DFT results

| compound | space group | case | method | remark | result |
|---|---|---|---|---|---|
| Cu | Fm-3m | (111) cleavage through a layer of substitutional Al on Cu sites, 18.09 Al per nm² or 1 per primitive cell of the plane, neutral cell, cut between atomic planes 2.06 Å apart, with Al on the relaxed surface after cleaving | r2SCAN | - | partial charge on aluminum from Bader analysis 0.32 e; nearest-neighbor Al-Al distance 2.527 Å; Al height above the topmost host atom 2.15 Å |
| Rh(CH<sub>2</sub>CHCH<sub>2</sub>)(CO)<sub>2</sub>* + H* → Rh(CO)<sub>2</sub>* + CH<sub>3</sub>CHCH<sub>2</sub>* on Rh(211) predosed to 11.2 H per nm² | - | 1.07 nm² cell | harmonic transition-state theory on r2SCAN+rVV10//rev-vdW-DF2 | the same calculation in rev-vdW-DF2 missed its lab check on clean surfaces' barriers; the layer rearranges into a higher form than its reference, and a lower one may exist; the barrier may be too low, as DFT didn't follow the whole path; DFT didn't follow the whole path; the slab's lower magnetic state isn't used; may be too fast, as any rise to the separated fragments isn't counted | log10 of the forward rate constant in s⁻¹ at 200 °C, per site at unit coverages 3.1; log10 of the forward rate constant in s⁻¹ at 300 °C, per site at unit coverages 5.0; log10 of the forward rate constant in s⁻¹ at 400 °C, per site at unit coverages 6.3 |
| TS of the ligand exchange Rh(CH<sub>2</sub>CHCH<sub>2</sub>)<sub>3</sub>(g) + Zn(C<sub>2</sub>H<sub>5</sub>)<sub>2</sub>(g) → Rh(CH<sub>2</sub>CHCH<sub>2</sub>)<sub>2</sub>(C<sub>2</sub>H<sub>5</sub>)(g) + Zn(CH<sub>2</sub>CHCH<sub>2</sub>)(C<sub>2</sub>H<sub>5</sub>)(g) | - | singlet path | ωB97X-D3(BJ) | - | Rh···C separation in the bond undergoing cleavage 2.14 Å; Mayer bond order of the breaking Rh–C bond 1.66; Zn···C separation in the bond undergoing cleavage 2.25 Å; Mayer bond order of the breaking Zn–C bond 0.37; length of the developing rhodium–carbon bond 2.38 Å; Mayer bond order of the developing rhodium–carbon bond 0.49 |
| Pca2₁ ZrO<sub>2</sub>:N (3.12% anion-site substitution, 1.56% of O sites vacant for charge compensation) | - | (001) film at 0% biaxial strain, Zr32O61N2 cell, uniform polarization reversal through the tetragonal structure | r2SCAN | not checked against measurements | energy barrier to polarisation reversal, ΔE<sub>b</sub> 34.3 meV per formula unit; energy of the switched state relative to the initial state, with the dopant sites unchanged 11.4 meV per formula unit; P<sub>sp</sub> (half the switching charge along c) 47.4 μC/cm² |